Simulation summary

1. protonolysis reaction TaCl₅(g) + PH₃(g) → Ta(PH₂)Cl₄(g) + HCl(g): ωB97X-D3(BJ) Ta-P distance (new bond, first product) 2.47 Å, Mayer bond index for the Ta-P bond formed in the first product 1.18, charge on Ta in the first product from Hirshfeld population analysis 0.54 e, H-Cl distance (new bond, second product) 1.28 Å, Mayer's bond order for the new hydrogen-chlorine bond in the second-listed product 0.99